First-principles data

According to PBEsol, ordered Sn1.5Ge1.5N4 [Pm] (remark: doubtful) has an orientationally averaged effective hole mass (harmonic average) of 1.591 m_e. According to PBEsol, PdPt3Se4S4 [P-1] has an orientationally averaged effective hole mass (harmonic average) of 0.665 m_e and a formation energy referenced to the P21/c phases of PdSeS and PtSeS of -0.241 meV atom⁻¹. According to PBE, CaBe2AsP [C2/m] has an orientationally averaged effective hole mass (harmonic average) of 0.245 m_e, a polycrystalline shear modulus in the Voigt-Reuss-Hill approximation of 53.21 GPa, an E_Hill of 129.4 GPa, a highest phonon frequency at q = 0 for the cell used in the calculation of 514.2 cm-1, a formation energy referenced to the P-3m1 phases of CaBe2P2 and CaBe2As2 of 3.958 meV atom⁻¹ and a Poisson's ratio (Voigt–Reuss–Hill average) of 0.216. According to LDA, SnGeBi4Te8 [C2/m] has an orientationally averaged effective hole mass (harmonic average) of 0.082 m_e. According to LDA, MgCdZn4O6 [P3] has an orientationally averaged effective hole mass (harmonic average) of 0.497 m_e. At the PBEsol level, ordered Mg0.2Zn0.8S [Imm2] shows an orientationally averaged effective hole mass (harmonic average) of 0.409 m_e, a polycrystalline shear modulus in the Voigt-Reuss-Hill approximation of 29.84 GPa, an E_Hill of 78.89 GPa, a highest phonon frequency at q = 0 for the cell used in the calculation of 367.0 cm-1, a Poisson's ratio (Voigt–Reuss–Hill average) of 0.322 and a vL (polycrystal) of 5.518 km s⁻¹. According to PBE, SnGeSiN4 [P2_1/m] (remark: doubtful) has an orientationally averaged effective hole mass (harmonic average) of 1.572 m_e. At the PBE level, BiSc2SbSe2Te4 [Pm] (remark: doubtful) shows an orientationally averaged effective hole mass (harmonic average) of 0.300 m_e. At the r²SCAN level, Ba4SnPbO8 [Cmmm] (remark: doubtful) shows an orientationally averaged effective hole mass (harmonic average) of 1.851 m_e. According to PW91, ordered CsCd0.5Hg0.5Cl3 [Fm-3m] (remark: doubtful) has an orientationally averaged effective hole mass (harmonic average) of 0.586 m_e. According to rev-vdW-DF2, an ultrathin sheet of WSSe [P-3m1] (3 layers) has an orientationally averaged effective hole mass (harmonic average) of 0.781 m_e. According to LDA (VWN), an ultrathin sheet of CdI2-type platinum(IV) oxide (3 layers) has an orientationally averaged effective hole mass (harmonic average) of 1.944 m_e. At the PBEsol level, ordered CaMg0.5Cd0.5NI [Cmm2] (remark: doubtful) shows an orientationally averaged effective hole mass (harmonic average) of 2.015 m_e. According to PBEsol, ordered Mg0.75Cd0.25O [P-43m] has an orientationally averaged effective hole mass (harmonic average) of 1.473 m_e, a polycrystalline shear modulus in the Voigt-Reuss-Hill approximation of 37.13 GPa, an E_Hill of 100.7 GPa, a highest phonon frequency at q = 0 for the cell used in the calculation of 521.3 cm-1, a formation energy referenced to the F-43m phases of CdO and MgO of 1.754 meV atom⁻¹ and a Poisson's ratio (Voigt–Reuss–Hill average) of 0.356. At the PBE+D3(BJ) level, a sheet of Ga2TeSe [P-3m1] (1 layer) shows an orientationally averaged effective hole mass (harmonic average) of 0.191 m_e. At the PBE level, ordered In0.5Ga0.5AlO3 [Cm] (remark: doubtful) shows an orientationally averaged effective hole mass (harmonic average) of 3.751 m_e.